When the initial uptake of Hf(NO3)4 after the inhibitor acetic acid (100 Pa; a layer with a one-molecule gap in each cell wherever it stays) on bare Cu(111) vs. a-SiO2 (4.1 OH/nm²) (precursor gas at 10 Pa) is calculated with transition-state theory on r2SCAN+rVV10 (no better than guessing on published processes) (remark: this method missed its lab check on sticking probabilities; first steps on ideal surfaces, not a film's selectivity; one patch of a glass that a learned potential made; the slab has a lower form; this approach missed its lab check on selectivity; uptake on Cu(111) is rough), the log10 of the uptake rate on Cu(111) over that on SiO2 (250 °C) is 1.4.